{"compound": "W₃VS₄Se₄", "space_group": "Cm, no. 8", "system": "Vac_W⁰ (site 1 of 3), 24-atom cell", "method": "HSE12s", "remark": "doubtful: the cells may be in different spin or electronic states, so their differences needn't come from the stated change", "electronic density of states near the Fermi level (within about 0.4 eV) [states/eV per atom]": 0.263}
{"compound": "La₃Mn₂Sb₃O₁₄", "space_group": "R3̄m, no. 166", "method": "r²SCAN+rVV10", "largest atomic spin magnetic moment [Bohr magnetons]": 4.383}